DFT results

With DFT (r2SCAN), we obtain for cubic InP in F$\bar{4}$3m, No. 216 a static dielectric constant κ of 12.7. Measurements on it find a static permittivity of 12.5 (300 K, semi-insulating, microwave transmission interference).